DFT results

transition-state theory on rev-vdW-DF2//r2SCAN+rVV10 run on amorphous SiO2 with 4.1 OH per 100 Å² of surface, reaction O-H* + Hf(NMe2)4 → O-Hf(NMe2)3* + HNMe2 (Hf(NMe2)4 = tetrakis(dimethylamido)hafnium) at a full inhibitor layer of bis(dimethylamino)dimethylsilane (bound by SiMe2(NMe2)2 + H* → SiC4H12N* + C2H7N; 2.1 per nm²), less one molecule per cell,, lateral cell area 1.45 nm², under 10 Pa of gas (remark: not checked against measurements; one patch of a glass that a learned potential made; the reference layer relaxed to a lower form; the slab has a lower form; with estimated vibrations) finished: −k_B d ln k_des/d(1/T) of the gaseous product at 250 °C = 0.40 eV, lg(k_des/s⁻¹) for gaseous product desorption, T = 250 °C = 13.0